Simulation summary

crystal  case  method  remark  result
gallium(III) nitride (GaN)  Sc-H pair (Sc_Ga–H_i), total magnetic moment 1 μB for q = 0 and 0 μB for q = -1  HISS  one charge is never the lowest (negative U); the pair isn't bound at some charges; such barriers missed their lab check, and real ones can be far lower  electron capture barrier Eb (classical, CCD, initial charge state q = 0) 0.15 eV; Marcus electron-capture barrier, q = 0 0.26 eV; hole capture barrier Eb (classical, CCD, initial charge state q = -1) 0.50 eV; Marcus hole-capture barrier, q = -1 0.15 eV
zinc(II) oxide (ZnO)  Rh replacing Zn, total magnetic moment 2 μB for q = +1 and 3 μB for q = 0  r2SCAN  one vibration describes it poorly; such barriers missed their lab check, and real ones can be far lower  electron capture barrier Eb (classical, CCD, initial charge state q = +1) 0.34 eV
beta-trisilicon tetranitride  H in an interstitial position, net spin moment: 1 μB for charge 0, 0 μB for charge -1, metastable defect configuration for charge -1  HSE06  one charge is never the lowest (negative U); one vibration describes it poorly; from an extrapolated curve; such barriers missed their lab check, and real ones can be far lower  hole capture barrier Eb (classical, CCD, initial charge state q = -1) 0.24 eV
α-aluminium oxide  Br replacing O, net spin moment: 1 μB for charge +2, 0 μB for charge +1, metastable defect configuration for charge +1  DD-r2SCAN  one charge is never the lowest (negative U); from an extrapolated curve; such barriers missed their lab check, and real ones can be far lower  hole capture barrier Eb (classical, CCD, initial charge state q = +1) 0.10 eV